First-principles data

We ran r2SCAN meta-GGA on Zr6MnRu5 (Immm) and found that its absorptive part ε_2 of the interband dielectric function averaged from 800 to 2500 nm is 20. We ran r2SCAN meta-GGA on the copper palladium sulfide CuPdS₂ (Pmna) and found that its absorptive part ε_2 of the interband dielectric function averaged from 800 to 2500 nm is 8.0. We ran r2SCAN meta-GGA on Li₂BaIn₂Sn₂ intermetallic (R3̄m) and found that its absorptive part ε_2 of the interband dielectric function averaged from 800 to 2500 nm is 17. When BaYPt₂ intermetallic (P4/mmm) is calculated with r2SCAN meta-GGA, the absorptive part ε_2 of the interband dielectric function averaged from 800 to 2500 nm is 10. We ran r2SCAN meta-GGA on CaSn intermetallic (Cmcm) and found that its absorptive part ε_2 of the interband dielectric function averaged from 800 to 2500 nm is 7.7. When Au₅ZnIn intermetallic (Cmcm) is calculated with r2SCAN meta-GGA, the absorptive part ε_2 of the interband dielectric function averaged from 800 to 2500 nm is 36. When the lanthanum palladium silver arsenide La₂Pd₃AgAs₄ (P4̄m2) is calculated with r2SCAN meta-GGA, the absorptive part ε_2 of the interband dielectric function averaged from 800 to 2500 nm is 27. When Ti₂TaZn₃ intermetallic (P4/mmm) is calculated with r2SCAN meta-GGA, the absorptive part ε_2 of the interband dielectric function averaged from 800 to 2500 nm is 25. We ran r2SCAN meta-GGA on AgAu₁₂Al₆ intermetallic (R3̄) and found that its absorptive part ε_2 of the interband dielectric function averaged from 800 to 2500 nm is 64. We ran r2SCAN meta-GGA on Pd3Pt2Au3 (Immm) and found that its absorptive part ε_2 of the interband dielectric function averaged from 800 to 2500 nm is 44. We ran r2SCAN meta-GGA on SrAuZn₂Sn intermetallic (I4mm) and found that its absorptive part ε_2 of the interband dielectric function averaged from 800 to 2500 nm is 16. We ran r2SCAN meta-GGA on MgIn8Ga6 (R-3) and found that its absorptive part ε_2 of the interband dielectric function averaged from 800 to 2500 nm is 71. We ran r2SCAN meta-GGA on IrGe2 (C2/m) and found that its absorptive part ε_2 of the interband dielectric function averaged from 800 to 2500 nm is 15. We ran r2SCAN+rVV10 on Ba₂AgAu₃Bi₄ intermetallic (P4̄m2) and found that its absorptive part ε_2 of the interband dielectric function averaged from 800 to 2500 nm is 18. We ran r2SCAN meta-GGA on AlNb₄C₂As (P6̄m2) and found that its absorptive part ε_2 of the interband dielectric function averaged from 800 to 2500 nm is 32. When Ta4ZnGe (P4/mcc) is calculated with r2SCAN meta-GGA, the absorptive part ε_2 of the interband dielectric function averaged from 800 to 2500 nm is 28. When Ba₂Ir₂In intermetallic (C2/c) is calculated with r2SCAN meta-GGA, the absorptive part ε_2 of the interband dielectric function averaged from 800 to 2500 nm is 19. When the tantalum nickel phosphide Ta₂NiP (P2₁/m) is calculated with r2SCAN meta-GGA, the absorptive part ε_2 of the interband dielectric function averaged from 800 to 2500 nm is 29. We ran r2SCAN meta-GGA on the magnesium rhodium platinum germanide Mg₄RhPtGe₂ (P6̄m2) and found that its absorptive part ε_2 of the interband dielectric function averaged from 800 to 2500 nm is 18. When Cu₅Ag intermetallic (Pmmm) is calculated with r2SCAN meta-GGA, the absorptive part ε_2 of the interband dielectric function averaged from 800 to 2500 nm is 5.5. When Zr2ZnC (R-3m) is calculated with r2SCAN meta-GGA, the absorptive part ε_2 of the interband dielectric function averaged from 800 to 2500 nm is 26. We ran r2SCAN meta-GGA on Pd₆La₂BSb (R3̄m) and found that its absorptive part ε_2 of the interband dielectric function averaged from 800 to 2500 nm is 30. We ran r2SCAN meta-GGA on V₃CrFe₂ intermetallic (P4/mmm) and found that its absorptive part ε_2 of the interband dielectric function averaged from 800 to 2500 nm is 33. We ran r2SCAN meta-GGA on Y₂MgGa₂ intermetallic (P4/mbm) and found that its absorptive part ε_2 of the interband dielectric function averaged from 800 to 2500 nm is 33.